First-principles data

| Crystal | System | Theory | Remark | XPS chemical shift of Co 2p3/2 from the substrate component [eV] |
|---|---|---|---|---|
| clean Co(0001) | surface Co atom (bonded to H and 9 Co, and to S of the adsorbate; 0.1 Å above the adsorbate-free surface's top heavy atom) beside reacted BuSH (split into C4H9S (on Co) and H (on Co)), θ = 1.19 nm⁻² | RPBE ΔSCF on r2SCAN+rVV10 geometries | its lab check passed, but had no case like this; other products may be lower; about the mean of a spin-split line | -0.12 |